According to rev-vdW-DF2, Ti(N(CH3)2)3Cp adsorbed on Si/Ti-terminated C54-TiSi2(131) (axes a < b < c) (remark: this method missed its lab check on binding energies; some starts fell apart, so it may be short-lived) has a ΔG of adsorption at 200 °C and a pressure of 10 Pa, harmonic adsorbate model of -0.51 eV, a ΔG of adsorption at 300 °C and a pressure of 10 Pa, harmonic adsorbate model of -0.19 eV and a ΔG of adsorption at 400 °C and a pressure of 10 Pa, harmonic adsorbate model of 0.13 eV.

According to optB88-vdW//rev-vdW-DF2, CH3NH2(ads) on Co(0001) (remark: the same calculation in rev-vdW-DF2 missed its lab check on binding energies) has a ΔG of adsorption at 200 °C and a pressure of 10 Pa, harmonic adsorbate model of 0.16 eV, a ΔG of adsorption at 300 °C and a pressure of 10 Pa, harmonic adsorbate model of 0.40 eV and a ΔG of adsorption at 400 °C and a pressure of 10 Pa, harmonic adsorbate model of 0.65 eV.

According to RPBE//rev-vdW-DF2, CH2CO(ads) on Ir(111) (remark: the same calculation in rev-vdW-DF2 missed its lab check on binding energies) has a ΔG of adsorption at 200 °C and a pressure of 10 Pa, harmonic adsorbate model of 0.54 eV, a ΔG of adsorption at 300 °C and a pressure of 10 Pa, harmonic adsorbate model of 0.82 eV and a ΔG of adsorption at 400 °C and a pressure of 10 Pa, harmonic adsorbate model of 1.10 eV.

At the optB88-vdW//rev-vdW-DF2 level, Al(C2H5)Cl2 adsorbed on NiAl(110) exposing both Al and Ni atoms (remark: the same calculation in rev-vdW-DF2 missed its lab check on binding energies) shows a ΔG of adsorption at 200 °C and a pressure of 10 Pa, harmonic adsorbate model of -0.36 eV, a ΔG of adsorption at 300 °C and a pressure of 10 Pa, harmonic adsorbate model of -0.10 eV and a ΔG of adsorption at 400 °C and a pressure of 10 Pa, harmonic adsorbate model of 0.17 eV.

At the optB88-vdW//rev-vdW-DF2 level, CH3 adsorbed on CoSi(100) exposing both Co and Si atoms (remark: the same calculation in rev-vdW-DF2 missed its lab check on binding energies) shows a ΔG of adsorption at 200 °C and a pressure of 10 Pa, harmonic adsorbate model of -0.97 eV, a ΔG of adsorption at 300 °C and a pressure of 10 Pa, harmonic adsorbate model of -0.72 eV and a ΔG of adsorption at 400 °C and a pressure of 10 Pa, harmonic adsorbate model of -0.47 eV.

At the r2SCAN+rVV10//rev-vdW-DF2 level, Si-terminated PtSi(011) slab (axes b < a < c) carrying adsorbed CH2CHCCH (remark: the same calculation in rev-vdW-DF2 missed its lab check on binding energies) shows a ΔG of adsorption at 200 °C and a pressure of 10 Pa, harmonic adsorbate model of -1.88 eV, a ΔG of adsorption at 300 °C and a pressure of 10 Pa, harmonic adsorbate model of -1.59 eV and a ΔG of adsorption at 400 °C and a pressure of 10 Pa, harmonic adsorbate model of -1.30 eV.

At the optB88-vdW//rev-vdW-DF2 level, SiBr2Cl2 adsorbed on the Si-terminated (112) surface of tetragonal WSi2 (remark: the same calculation in rev-vdW-DF2 missed its lab check on binding energies) shows a ΔG of adsorption at 200 °C and a pressure of 10 Pa, harmonic adsorbate model of 0.71 eV, a ΔG of adsorption at 300 °C and a pressure of 10 Pa, harmonic adsorbate model of 0.96 eV and a ΔG of adsorption at 400 °C and a pressure of 10 Pa, harmonic adsorbate model of 1.22 eV.

At the RPBE//rev-vdW-DF2 level, SiBr3CH3* on tetragonal MoSi2(110) (Mo/Si termination) (remark: the same calculation in rev-vdW-DF2 missed its lab check on binding energies) shows a ΔG of adsorption at 200 °C and a pressure of 10 Pa, harmonic adsorbate model of 0.60 eV, a ΔG of adsorption at 300 °C and a pressure of 10 Pa, harmonic adsorbate model of 0.87 eV and a ΔG of adsorption at 400 °C and a pressure of 10 Pa, harmonic adsorbate model of 1.13 eV.

According to rev-vdW-DF2, Rh(EtCp)(CO)2 adsorbed on Rh(111) (remark: this method missed its lab check on binding energies) has a ΔG of adsorption at 200 °C and a pressure of 10 Pa, harmonic adsorbate model of -1.92 eV, a ΔG of adsorption at 300 °C and a pressure of 10 Pa, harmonic adsorbate model of -1.62 eV and a ΔG of adsorption at 400 °C and a pressure of 10 Pa, harmonic adsorbate model of -1.32 eV.

At the optB88-vdW//rev-vdW-DF2 level, CH3NCCH2 on Si-terminated NiSi2(111) (remark: the same calculation in rev-vdW-DF2 missed its lab check on binding energies) shows a ΔG of adsorption at 200 °C and a pressure of 10 Pa, harmonic adsorbate model of -0.64 eV, a ΔG of adsorption at 300 °C and a pressure of 10 Pa, harmonic adsorbate model of -0.35 eV and a ΔG of adsorption at 400 °C and a pressure of 10 Pa, harmonic adsorbate model of -0.05 eV.

At the r2SCAN+rVV10//rev-vdW-DF2 level, O2 adsorbed on Al-terminated γ-TiAl(110) (remark: the same calculation in rev-vdW-DF2 missed its lab check on binding energies; a stray imaginary mode, so a lower structure may lie near; some starts fell apart, so it may be short-lived; the slab's lower magnetic state isn't used) shows a ΔG of adsorption at 200 °C and a pressure of 10 Pa, harmonic adsorbate model of -0.60 eV, a ΔG of adsorption at 300 °C and a pressure of 10 Pa, harmonic adsorbate model of -0.37 eV and a ΔG of adsorption at 400 °C and a pressure of 10 Pa, harmonic adsorbate model of -0.15 eV.

According to r2SCAN+rVV10//rev-vdW-DF2, SiH3Cl(ads) on Mo(111) (remark: the same calculation in rev-vdW-DF2 missed its lab check on binding energies; some starts fell apart, so it may be short-lived) has a ΔG of adsorption at 200 °C and a pressure of 10 Pa, harmonic adsorbate model of -1.03 eV, a ΔG of adsorption at 300 °C and a pressure of 10 Pa, harmonic adsorbate model of -0.79 eV and a ΔG of adsorption at 400 °C and a pressure of 10 Pa, harmonic adsorbate model of -0.55 eV.

According to rev-vdW-DF2, Si3H8 adsorbed on Ni/Si-terminated NiSi(111) (remark: this method missed its lab check on binding energies; some starts fell apart, so it may be short-lived) has a ΔG of adsorption at 200 °C and a pressure of 10 Pa, harmonic adsorbate model of 0.63 eV, a ΔG of adsorption at 300 °C and a pressure of 10 Pa, harmonic adsorbate model of 0.87 eV and a ΔG of adsorption at 400 °C and a pressure of 10 Pa, harmonic adsorbate model of 1.12 eV.

At the optB88-vdW//rev-vdW-DF2 level, MoBr3 on Si-terminated Mo3Si(110) (remark: the same calculation in rev-vdW-DF2 missed its lab check on binding energies) shows a ΔG of adsorption at 200 °C and a pressure of 10 Pa, harmonic adsorbate model of -3.01 eV, a ΔG of adsorption at 300 °C and a pressure of 10 Pa, harmonic adsorbate model of -2.72 eV and a ΔG of adsorption at 400 °C and a pressure of 10 Pa, harmonic adsorbate model of -2.43 eV.

At the rev-vdW-DF2 level, AlCpI2 adsorbed on Al-terminated Al3Ta(110) (remark: this method missed its lab check on binding energies) shows a ΔG of adsorption at 200 °C and a pressure of 10 Pa, harmonic adsorbate model of -1.20 eV, a ΔG of adsorption at 300 °C and a pressure of 10 Pa, harmonic adsorbate model of -0.91 eV and a ΔG of adsorption at 400 °C and a pressure of 10 Pa, harmonic adsorbate model of -0.63 eV.

At the r2SCAN+rVV10//rev-vdW-DF2 level, AlH2(EtCp) adsorbed on Al/Co-terminated CoAl(110) (remark: the same calculation in rev-vdW-DF2 missed its lab check on binding energies; some starts fell apart, so it may be short-lived; the slab's lower magnetic state isn't used) shows a ΔG of adsorption at 200 °C and a pressure of 10 Pa, harmonic adsorbate model of -3.09 eV, a ΔG of adsorption at 300 °C and a pressure of 10 Pa, harmonic adsorbate model of -2.77 eV and a ΔG of adsorption at 400 °C and a pressure of 10 Pa, harmonic adsorbate model of -2.45 eV.